Simulation summary

interstitial nitrogen at the (113) twin boundary in C54 TiSi2 (1 solute atom per 0.72 nm², axes chosen with a < b < c) was studied in r2SCAN (remark: not checked against measurements), where its E_seg at the most stable site, relative to a bulk TiSi2 interstitial site (negative = bound) equals -1.83 eV.

interstitial H at the coincidence interface of C54 TiSi2(001) with Ta-terminated WC-type TaN(0001) (one solute atom per 1.38 nm², matched at 7:19 surface cells, rotated by 4.2°, TaN strained by -1.2% and -1.8%, with a the shortest axis and c the longest) was studied in PBEsol (remark: not checked against measurements; an idealized interface, with no sites tried inside the TaN), where its E_seg at the most stable site, relative to a bulk TiSi2 interstitial site (negative = bound) equals -0.64 eV.

Within r2SCAN, interstitial C at the coincidence interface of C54 TiSi2(001) with Si-terminated 3C-SiC(111) (one solute atom per 0.59 nm², matched at 3:7 surface cells, rotated by 10.7°, SiC strained by 1.6% and 1%, with a the shortest axis and c the longest) (remark: not checked against measurements; an idealized interface, with no sites tried inside the SiC) is found to have an E_seg at the most stable site, relative to a bulk TiSi2 interstitial site (negative = bound) of -1.90 eV.

interstitial F at the coherent interface of C54 TiSi2(001) with O-terminated α-quartz SiO2(0001) (one solute atom per 0.59 nm², matched at 1:1 surface cells, rotated by 0.1°, SiO2 strained by -2.9% and -3.4%, with a the shortest axis and c the longest) was studied in r2SCAN (remark: not checked against measurements; an idealized interface, with no sites tried inside the SiO2), where its E_seg at the most stable site, relative to a bulk TiSi2 interstitial site (negative = bound) equals -3.74 eV.

interstitial F at the coincidence interface of C54 TiSi2(001) with bcc Ta(110) (one solute atom per 1.18 nm², matched at 6:15 surface cells, rotated by 10.7°, Ta strained by 1.6% and 0.2%, with a the shortest axis and c the longest) was studied in RPBE (remark: not checked against measurements; an idealized interface, with no sites tried inside the Ta), where its E_seg at the most stable site, relative to a bulk TiSi2 interstitial site (negative = bound) equals -1.88 eV.

interstitial O at the metastable form of the coincidence interface of C54 TiSi2(001) with N-terminated TiN(111) (one solute atom per 1.38 nm², matched at 7:19 surface cells, rotated by 4.2°, TiN strained by -3.1% and -3.6%, with a the shortest axis and c the longest) was studied in RPBE (remark: not checked against measurements; an idealized interface, with no sites tried inside the TiN; the clean interface may be only metastable), where its E_seg at the most stable site, relative to a bulk TiSi2 interstitial site (negative = bound) equals -2.54 eV.